WC predicts that CrB-type ScSi [Cmcm] (-3% uniaxial strain along [010]) has a DOS within ~0.2 eV of EF of 0.533 states/eV per atom and an average Fermi velocity of 4.209 10⁵ m/s.